Calculated properties

amorphous InGaZnO4, O atom (bonded to 2 Ga and 1 Zn; 2.77 Å from the defect) at interstitial H (charge -1; as H on metal; nearest metals Ga at 1.6 Å, Ga at 2.1 Å, Zn at 3.3 Å, In at 3.3 Å and Ga at 3.3 Å) by DFT (r2SCAN) (remark: such values missed their lab check; a learned potential made the glass; usually not the lowest form at this charge) -> C_Q(¹⁷O) 3.24 MHz, ηQ 0.67